Simulation summary

| Compound | System | Theory | Remark | Initial-state In 1s binding-energy shift (relative to its element's mean in the defect-free film) [eV] | Initial-state In 1s binding-energy shift (relative to the same atom without the defect) [eV] |
|---|---|---|---|---|---|
| a-In-Ga-O (cation ratio In:Ga = 3:1) | In atom (bonded to 6 O; 3.48 Å from the defect) at an O vacancy holding one H (charge +1; as H on metal; the missing O was bonded to 3 In and 1 Ga; nearest metals In at 2.0 Å, In at 2.1 Å, Ga at 2.1 Å, In at 2.7 Å and Ga at 3.7 Å) | r2SCAN | not checked against measurements; a learned potential made the glass; without the cell's charged background, about 0.2 eV higher per unit of positive charge; with the core hole its sign may differ | -0.19 | 0.02 |
| amorphous In-Zn oxide (In:Zn = 2:1) | In atom (bonded to 6 O; to 5 O without the defect; 3.87 Å from the defect) at interstitial H (charge -1; as H on metal; nearest metals In at 1.9 Å, In at 1.9 Å, In at 2.5 Å, In at 3.1 Å and In at 3.4 Å) | r2SCAN | not checked against measurements; a learned potential made the glass; the structure isn't a minimum in HSE06; usually not the lowest form at this charge; includes a lasting rearrangement of the glass; without the cell's charged background, about 0.2 eV higher per unit of positive charge; with the core hole its sign may differ | -0.17 | -0.67 |
| a-In-Zn-O (cation ratio In:Zn = 5:1) | In atom (bonded to 6 O; 3.68 Å from the defect) at interstitial H (charge -1; as H on metal; nearest metals Zn at 1.7 Å, In at 2.0 Å, Zn at 2.5 Å, Zn at 3.2 Å and In at 3.3 Å) | r2SCAN | not checked against measurements; a learned potential made the glass; usually not the lowest form at this charge; without the cell's charged background, about 0.2 eV higher per unit of positive charge; with the core hole its sign may differ | -0.06 | -0.06 |
| amorphous multicomponent oxide with In, Ga and Zn cations in a mole ratio of 4:1:1 | In atom (bonded to 5 O; 3.24 Å from the defect) at an O vacancy (charge +2; the missing O was bonded to 2 In and 1 Ga; nearest metals In at 2.5 Å, Ga at 2.6 Å, In at 2.6 Å, In at 3.2 Å and In at 3.5 Å) | r2SCAN | not checked against measurements; a learned potential made the glass; without the cell's charged background, about 0.2 eV higher per unit of positive charge; with the core hole its sign may differ | -0.14 | -0.04 |
| amorphous multicomponent oxide with In, Ga and Zn cations in a mole ratio of 2:3:1 | In atom (bonded to 6 O; 3.68 Å from the defect) at interstitial H (charge -1; as H on metal; nearest metals Ga at 1.9 Å, Ga at 2.0 Å, In at 2.0 Å, Zn at 2.6 Å and In at 3.3 Å) | r2SCAN | not checked against measurements; a learned potential made the glass; usually not the lowest form at this charge; without the cell's charged background, about 0.2 eV higher per unit of positive charge; with the core hole its sign may differ | -0.02 | -0.03 |
| amorphous multicomponent oxide with In, Ga and Zn cations in a mole ratio of 10:1:1 | In atom (neighbours O at 2.06, 2.08, 2.12, 2.15 and 2.49 Å; nearest metal In at 3.17 Å; 3.2 Å from the defect) at interstitial H (charge +1; as a hydroxyl; nearest metals In at 2.5 Å, In at 2.6 Å, In at 2.6 Å, In at 2.7 Å and In at 3.2 Å) | r2SCAN | not checked against measurements; a learned potential made the glass; without the cell's charged background, about 0.2 eV higher per unit of positive charge; with the core hole its sign may differ | 0.30 | 0.32 |
| amorphous In-Ga-Zn oxide (In:Ga:Zn = 1:4:1) | In atom (bonded to 6 O; 3.59 Å from the defect) at interstitial H (charge -1; as a hydroxyl; nearest metals Ga at 2.5 Å, Zn at 2.7 Å, In at 2.7 Å, Ga at 3.0 Å and In at 3.0 Å) | r2SCAN | not checked against measurements; a learned potential made the glass; it may ionize in a larger cell; metals trap two of the electrons, and in HSE06 such forms are almost never as stable as charge +1; includes a lasting rearrangement of the glass; without the cell's charged background, about 0.2 eV higher per unit of positive charge; with the core hole its sign may differ | -0.12 | -0.55 |
| amorphous In-Ga oxide (In:Ga = 2:1) | In atom (bonded to 6 O; 3.67 Å from the defect) (the higher in shift of 2 such) at an O vacancy (charge 0; the missing O was bonded to 2 In and 1 Ga; nearest metals In at 1.6 Å, Ga at 1.7 Å, In at 2.6 Å, In at 3.3 Å and In at 3.6 Å) | r2SCAN | not checked against measurements; a learned potential made the glass; with the core hole its sign may differ | -0.10 | 0.00 |